Computed values

At the r2SCAN+rVV10 level, PbGeClF3 [P213, no. 198] shows a shear modulus of 13 GPa and a Young's modulus of 33 GPa. At the r2SCAN+rVV10 level, Na4Li2PtAs4 [P4/mnc] shows a shear modulus of 33 GPa and a Young's modulus of 81 GPa. At the r2SCAN+rVV10 level, BeB12N2 [R-3m, no. 166] shows a shear modulus of 216 GPa and a Young's modulus of 502 GPa. According to r²SCAN, SnW9V2 [I4/mmm, no. 139] has a shear modulus of 118 GPa and a Young's modulus of 304 GPa. At the r2SCAN+rVV10 level, GdAs23Te12Se24 [Cm, no. 8] shows a shear modulus of 19 GPa and a Young's modulus of 46 GPa. According to r2SCAN+rVV10, Pb3Rh4La2 [Cmce, no. 64] has a shear modulus of 32 GPa and a Young's modulus of 88 GPa. According to r2SCAN+U, Mo3Ni2Na2O12 [Pna21, no. 33] has a shear modulus of 36 GPa and a Young's modulus of 89 GPa. According to r²SCAN, Ca3(BO3)2 [R-3c] has a shear modulus of 39 GPa and a Young's modulus of 102 GPa. At the r²SCAN level, Cu3TaPo3Se [Pma2, no. 28] shows a shear modulus of 21 GPa and a Young's modulus of 52 GPa. At the GGA-PBEsol level, Pb3Ti4O12 [R-3] shows a shear modulus of 32 GPa and a Young's modulus of 77 GPa. According to r²SCAN, Sn3HfO8 [Pmmm, no. 47] has a shear modulus of 101 GPa and a Young's modulus of 260 GPa. According to r2SCAN+rVV10, GaAuF8 [P-1, no. 2] has a shear modulus of 18 GPa and a Young's modulus of 43 GPa.